Simulation summary

PBEsol ΔSCF on r²SCAN+rVV10 geometries gives a surface Zn atom (bonded to 3 O, and to O of the adsorbate; 1.8 Å below the adsorbate-free surface's top heavy atom) beside intact adsorbed Mo(CO)6 on clean surface of InGaZnO4 in the amorphous phase (surface concentration Γ = 0.86 nm⁻²) (remark: its lab check passed, but had no case like this; one small patch, and a learned potential made the glass; its calibration, in a metal, may not carry over) a BE(Zn 2p3/2) relative to E_vac of the surface prior to adsorption (single-line experimental calibration) of 1027.60 eV.
r²SCAN ΔSCF on r²SCAN+rVV10 geometries gives a surface Zn atom (bonded to 5 O; 1.1 Å below the adsorbate-free surface's top heavy atom; one of 2 alike) beside intact adsorbed aniline on hydroxylated wurtzite ZnO(0001), with 5.6 bridging OH per nm² (coverage 0.92 per nm²) (remark: the slab has an unscreened polarization field; the slab's own field lowers the top's lines by roughly 0.2 eV against the substrate's; its calibration, in a metal, may not carry over; a bond of the surface opens) a BE(Zn 2p3/2) relative to E_vac of the surface prior to adsorption (single-line experimental calibration) of 1024.04 eV.